Computed values

## ScIrO4 [P21/c], Pd dopant on an Ir site, 1 in 8
TM results
density of states within about 0.4 eV of the Fermi level: 0.566 states/eV per atom

## Mo3S3Se2Te [P3m1], neutral Te interstitial, 36-atom cell
r2SCAN+D3(BJ) results
computed gap between filled and empty levels: 0.000 eV

## HfNi2As2 [P-3m1], Cu dopant on a Ni site, 1 in 12
DFT (r2SCAN) results
substitution energy: 0.43 eV

## Y3Ni7Ge4 [C2/m]
DFT (r2SCAN) results
lattice constant a: 14.96 Å
lattice constant b: 3.984 Å
lattice constant c: 8.794 Å